Calculated properties

Q: What does DFT-r2SCAN give for t-phase Hf0.5Zr0.5O2 (space group P42/nmc) with 3.12 cation% Ga and 3.12 cation% Ta (stress-free, one quasi-random Hf15Zr15GaTaO64 cell) (remark: the same calculation in r2SCAN+rVV10 missed its lab check)?
A: The ΔE vs. Pca2_1 is 36.4 meV per formula unit.

Task: estimate the a collision-limit estimate on r2SCAN-D4//PBE0-D3(BJ) result for the gas-phase reaction Pd(PMe3)4 → Pd(PMe3)3 + PMe3 (remark: not checked against measurements; at the collision or kT/h limit).
Answer: log10 of the upper-bound first-order rate constant (s⁻¹) in the high-pressure limit at 300 °C 13.1

Q: What does r2SCAN + T-matrix and Boltzmann transport give for a substitutional C impurity at the O site in β-Ga2O3 (No. 12) (threefold (two tetrahedral Ga neighbors) O site, charge +4, C relaxed off the site, like an interstitial beside a vacancy, no free-carrier scattering, 1e20 defects/cm³, averaged over directions) (remark: this method missed its lab check on dopants that give free carriers; the defect's scattering is probably a little low; rough, as a distortion around the defect is nearly unstable)?
A: The phonon thermal conductivity kph at 300 K for a Casimir length of 20 nm is 3.99 W/m·K, the phonon thermal conductivity kph at 300 K for a Casimir length of 100 nm is 5.36 W/m·K and the phonon thermal conductivity kph at 300 K for a Casimir length of 1000 nm is 7.42 W/m·K.

Task: estimate the HSE06 + Boltzmann transport with a constant mean free path result for LaRh3 (No. 166) (r2SCAN structure) (remark: the same calculation in r2SCAN missed its lab check).
Answer: 295 K Hall concentration (unsigned, from the mean Hall coefficient) 9.95 ×10²² cm⁻³ and Hall mobility at 295 K divided by the mean free path in nm 0.530 cm²/(V s)

Task: estimate the r2SCAN+rVV10 result for an unsupported 6-cation-layer ZrO2 (100) slab cleaved from the antipolar Pbca phase (indexed on a 10.1 × 5.3 × 5.1 Å cell, with 1 NH3 taken up on each face per 27 Å² cell) (remark: not checked against measurements).
Answer: layer-averaged bond length for cation layer 1 (layer 1 outermost, both faces averaged) 2.121 Å, layer-averaged bond length for cation layer 2 (layer 1 outermost, both faces averaged) 2.147 Å and layer-averaged bond length for cation layer 3 (layer 1 outermost, both faces averaged) 2.152 Å

Task: estimate the r2SCAN+rVV10 result for an F atom (in C2F3O2; bonded to C; accepting an H bond from O; one of 3 alike) of the adsorbed product of the step OH* + CF3COOH → O2CCF3* + H2O on hydroxylated MgO(111) surface with 13.1 bridging OH groups per nm² (coverage 1.09 per nm²) (remark: the product may have lower forms).
Answer: internuclear distance of the fluorine-carbon bond 1.36 Å, H···A hydrogen-bond length (accepted from O) 2.18 Å and vertical offset Δz from the highest non-H atom of the pre-adsorption surface 2.5 Å

Q: What does r2SCAN + Landauer transport give for Ti at the Σ7 (321)[-111] symmetric tilt grain boundary in bcc Mo (substituting for Mo, 2.69 solute atoms per nm²) (remark: this method missed its lab check on pure metals' clean boundaries; the solute hardly binds there; the solute's site lies off the boundary plane; may not be converged)?
A: The ΔRA relative to the clean boundary is 0.103 fΩ m², the areal resistance is 0.870 fΩ m², the mean reflection coefficient for electrons is 50.9 % and the Landauer conductance per unit area is 0.5849 ×10¹⁵ S/m².

Q: What does scalar-relativistic r2SCAN give for a neutral He atom interacting with a neutral O atom in vacuum (lowest electronic state found, relative to the separate atoms) (remark: not checked against measurements)?
A: The two-body interaction energy at 0.6 Å separation is 17.45 eV, the two-body interaction energy at 0.7 Å separation is 8.930 eV, the two-body interaction energy at 0.8 Å separation is 5.159 eV, the two-body interaction energy at 0.9 Å separation is 3.535 eV, the two-body interaction energy at 1 Å separation is 2.867 eV and the two-body interaction energy at 1.1 Å separation is 2.626 eV.

Q: What does DFT-HSE06 give for substitutional N at the O site in low-density amorphous InGaZnO4 (ρ = 5.24 g/cm³) (at an O site originally bonded to Ga at 1.86 Å, Ga at 1.88 Å, Zn at 2.04 Å) (remark: a learned potential made the glass; not checked against measurements, and a related check on crystals missed; a single hole may be bound too weakly; one site in one model)?
A: The U_eff is 0.62 eV.

Task: estimate the RPBE//rev-vdW-DF2 result for the elementary step CHCCHCO* + * → CCCHCO* + H* on Ru(10-11).
Answer: intrinsic activation energy of the surface step, from the adsorbed reactant 0.92 eV and energy of the activated complex relative to the reactant in the gas phase -2.67 eV

Task: estimate the r2SCAN+rVV10 result for Be:ZrO2 in the antipolar Pbca phase, 9.38 cation% Be, with compensating V_O on 4.69% of O sites (stress-free, one quasi-random Zr29Be3O61 cell).
Answer: mean Be charge state from Bader partitioning, positive for electron loss 1.76 e, mean Zr charge state from Bader partitioning, positive for electron loss 2.68 e and mean O charge state from Bader partitioning, positive for electron loss -1.36 e

Task: estimate the DFT-r2SCAN result for a Ti atom (bonded to 3 O at 1.83 to 1.98 Å and 2 N at 2.05 to 2.08 Å; 0.8 Å outside the electrode's outer plane) in a stack of monoclinic HfO2(010) between TiN(001) electrodes with 7.5 more O per nm² (remark: one small model of the interface).
Answer: Bader partial charge q of titanium (ground state) 2.19 e

Task: estimate the ωB97M-V/SMD//B3LYP-D4 result for Ge–H bond breaking by F⁻ attack on Ge(SiH3)(OH)2-H in water (cluster model for SiGe) (3 further explicit waters, etchant at 1 mol/L, associative path) (remark: this method missed its lab check; ωB97M-V's barriers for Ge and SiGe are far above those from measured etch rates).
Answer: free energy of activation ΔG_act (25 °C, max. rise from reactants or any prior minimum) 132.9 kJ/mol, per-bond log10 TST rate (rate in s⁻¹) for 1 M etchant at T = 25 °C -10.5 and per-bond log_10(k_TST/L mol⁻¹ s⁻¹) at 25 °C in the dilute limit -10.5

Q: What does DFT (LDA) give for 5-layer MoS2 with AbA BaB AbA BaB AbA stacking (sites lettered from the bottom, anions in capitals) (remark: not checked against measurements)?
A: The van der Waals gap between the facing atomic planes of layers 1 and 2 from the bottom is 2.924 Å, the van der Waals gap between the facing atomic planes of layers 2 and 3 from the bottom is 2.931 Å, the van der Waals gap between the facing atomic planes of layers 3 and 4 from the bottom is 2.931 Å and the van der Waals gap between the facing atomic planes of layers 4 and 5 from the bottom is 2.924 Å.

Task: estimate the transition-state theory on rev-vdW-DF2//r2SCAN+rVV10 result for the etch step *WOCl + *Cl → WOCl2(g) (the W is an adatom, and takes Cl from the terrace) on W(110) with a terrace Cl density of 3.5 per nm² (1.13 nm² cell) (remark: not checked against measurements; the products lie above the transition state).
Answer: log10 k for crossing the barrier at 25 °C (k in s⁻¹) -4.8, log10 k for crossing the barrier at 250 °C (k in s⁻¹) 3.0 and log10 k for crossing the barrier at 600 °C (k in s⁻¹) 7.2

Q: What does HSE06 on r2SCAN geometries give for an O atom (bonded to 3 In; 2.65 Å from the defect) at interstitial H (charge -1; as a hydroxyl; nearest metals Ga at 2.3 Å, Zn at 2.5 Å, In at 2.7 Å, In at 2.8 Å and Zn at 2.8 Å) in In-Ga-Zn oxide (amorphous, 2:1:1 metal atomic ratio) (remark: such values missed their lab check; a learned potential made the glass; it may ionize in a larger cell; metals trap two of the electrons, and in HSE06 such forms are almost never as stable as charge +1; includes a lasting rearrangement of the glass)?
A: The ¹⁷O quadrupolar coupling constant C_Q is 4.86 MHz.

Q: What does DFT-r2SCAN give for an O atom (bonded to 1 In and 2 Ga; 2.88 Å from the defect) at an O vacancy (charge +2; the missing O was bonded to 2 Ga and 1 Zn; nearest metals Zn at 1.9 Å, Ga at 2.2 Å, Zn at 2.5 Å, Zn at 2.6 Å and Ga at 2.9 Å) in In-Ga-Zn oxide (amorphous, 1:1:2 metal atomic ratio) (remark: such values missed their lab check; a learned potential made the glass; includes a lasting rearrangement of the glass)?
A: The ¹⁷O quadrupolar coupling constant C_Q is 4.85 MHz and the quadrupolar asymmetry parameter ηQ is 0.63.

Task: estimate the DFT-r2SCAN result for a substitutional Sb impurity at the As site in zinc-blende InAs (neutral) (remark: the host's gap nearly or wholly closes in this functional).
Answer: longitudinal force constant ΦL(Sb–In) for the 4 In atoms nearest to Sb 5.5 eV/Å²

Q: What does ωB97M-V/SMD//B3LYP-D4 give for the second transition state in the aqueous cleavage of the Ga-As bond of Ga(OH)2(H2O)-AsH2 (a cluster model of GaAs) by water (helped by NH3) (3 further explicit waters, etchant at 1 mol/L, hydrolysis; at this point: Ga-As breaks)?
A: The Ga-As WBO (bond to leaving group) is 0.25, the intrinsic atomic orbital (IAO) charge on the Ga center is 1.27 e and the IAO charge q(As) of the leaving atom is 0.21 e.

Task: estimate the r2SCAN+rVV10 result for Al in place of Hf paired with a vacancy of O at the 180° domain wall on (100) in polar orthorhombic (Pca21) HfO2 (with the tetragonal pattern reversed and the polar layers in register, charge +1, defect at (0, 0, 0) and (-0.25, -0.25, 0.25) of the non-polar parent's cell, 3-fold O site, one defect per 51 Å² of wall, wall moving with oxygen crossing the cation plane) (remark: not checked against measurements).
Answer: barrier to domain-wall motion in the defect-free reference, same wall area 0.097 eV

Q: What does DFT-r2SCAN give for an In atom (bonded to 6 O; 2.79 Å from the defect) at interstitial H (charge +1; as a hydroxyl; nearest metals Zn at 2.4 Å, Zn at 2.5 Å, Ga at 2.6 Å, In at 2.7 Å and In at 2.8 Å) in In-Ga-Zn oxide (amorphous, 4:2:3 metal atomic ratio) (remark: not checked against measurements; a learned potential made the glass; without the cell's charged background, about 0.2 eV higher per unit of positive charge; with the core hole its sign may differ)?
A: The ΔEB(In 1s, initial state) with respect to the pristine-film In average is 0.05 eV and the ΔEB(In 1s, initial state) with respect to the same site in the defect-free cell is 0.25 eV.

Task: estimate the DFT-PBEsol result for Si (Fd-3m) (in shear on (111) along [-1-12], other stresses relaxed).
Answer: true stress in shear at 21% strain 10.6 GPa and true stress in shear at 22.9% strain 10.8 GPa

Task: estimate the B2GP-PLYP-D3(BJ)//ωB97X-D3(BJ) result for gaseous NS (name: nitrogen monosulfide) (remark: not checked against measurements; spin-contaminated).
Answer: anion vertical electron detachment energy (VEDE) 1.64 eV

Q: What does scalar-relativistic LDA give for a neutral Sr atom interacting with a neutral I atom in vacuum (lowest electronic state found, relative to the separate atoms) (remark: not checked against measurements)?
A: The two-body interaction energy at 2.4 Å separation is -2.056 eV and the two-body interaction energy at 2.6 Å separation is -3.157 eV.

Q: What does PBE0-D3(BJ)//ωB97X-D3(BJ) give for the gas-phase dissociative ionization e⁻ + GeMe3(NMe2) → GeMe2(NMe2)⁺ + CH3 + 2 e⁻ (remark: not checked against measurements)?
A: The thermodynamic threshold (T = 0 K) is 8.88 eV.

Q: What does vdW-DF2 give for SiBr4 adsorbed on bare NiSi(010), in the setting Pnma, whose b is the shortest axis (coverage 0.89 per nm², intact) (remark: not checked against measurements; the thin slab distorts; the surface is metastable, as it has a lower form; at best metastable, as a reacted form is lower in r2SCAN+rVV10)?
A: The electronic adsorption energy ΔE_ads, exothermic negative is -0.47 eV.

Task: estimate the DFT-PBEsol result for t-phase HfO2 (space group P42/nmc) with 3.12 cation% Lu and 3.12 cation% Nb (stress-free, one quasi-random Hf30LuNbO64 cell) (remark: not checked against measurements).
Answer: mean optical dielectric constant 5.21

Q: What does DFT-r2SCAN give for TaN (No. 187) (WC-type structure, in biaxial tension in (10-10), equal strains in the plane, free along its normal)?
A: The interatomic distance of the most elongated Ta-N neighbor pair at 10% applied biaxial strain is 2.420 Å, the interatomic distance of the most elongated Ta-N neighbor pair at 12% applied biaxial strain is 2.465 Å, the interatomic distance of the most elongated Ta-N neighbor pair at 14% applied biaxial strain is 2.513 Å, the interatomic distance of the most elongated Ta-N neighbor pair at 16% applied biaxial strain is 2.566 Å, the interatomic distance of the most elongated Ta-N neighbor pair at 17% applied biaxial strain is 2.591 Å and the interatomic distance of the most elongated Ta-N neighbor pair at 18% applied biaxial strain is 2.638 Å.

Q: What does PW6B95-D3(BJ)//ωB97X-D3(BJ) give for the reactant-side complex (gas-phase ligand exchange, Rh(CH2CHCH2)3 + Al(CH3)2Cl → Rh(CH2CHCH2)2Cl + Al(CH2CHCH2)(CH3)2) (singlet) (remark: not checked against measurements)?
A: The enthalpy relative to the separated reactants at 298 K is -64.9 kJ/mol.

Task: estimate the r2SCAN+rVV10 result for Si_W in free-standing monolayer WSi2N4 (remark: such values missed their lab check).
Answer: trap level Et − Ev (0/+) -0.10 eV, trap depth Ec − Et (0/+) 2.34 eV, vacuum-referenced (+1/0) charge transition level -5.32 eV, trap level Et − Ev (−/0) 0.80 eV, trap depth Ec − Et (−/0) 1.44 eV and vacuum-referenced (0/-1) charge transition level -4.42 eV

Q: What does r2SCAN+rVV10 give for the etch step (*Ge)SiHF2 + HF(g) → *GeH + SiHF3(g) (HF breaking the last Si-Ge back bond) on Ge(111), with one H on each top Ge atom (1.25 nm² cell)?
A: The transition-state shift in the cell's outward dipole moment, referenced to the surface before the step is -0.07 e Å, the TS Hirshfeld charge (reacting Ge atom) is 0.01 e, the TS Hirshfeld charge (reacting Si atom) is 0.45 e, the TS Hirshfeld charge (reacting F atom) is -0.15 e, the TS Hirshfeld charge (reacting H atom) is 0.04 e and the change in outward dipole moment per cell after the reaction step and removal of any gaseous product, relative to the surface before the step is 0.14 e Å.

Q: What does r2SCAN ΔSCF on r2SCAN+rVV10 geometries give for a C atom (in C4HF5; bonded to F and 2 C, and to N of the surface) of reacted hexafluorobutadiene (split into C4HF5 (with H from the slab, on N) and F (with no bond to the surface)) on AlN(0001) with 0.75 ML NH2 and 0.25 ML NH3 together capping every top Al atom (coverage 1.00 per nm²) (remark: not checked against measurements; the slab has an unscreened polarization field; other products may be lower)?
A: The core-level C 1s binding-energy shift (relative to C bonded to 2 C and F in gaseous C4F6) is -1.90 eV, the initial-state part of the C 1s shift (relative to C bonded to 2 C and F in gaseous C4F6) is -0.41 eV and the final-state (screening) part of the C 1s shift (relative to C bonded to 2 C and F in gaseous C4F6) is -1.49 eV.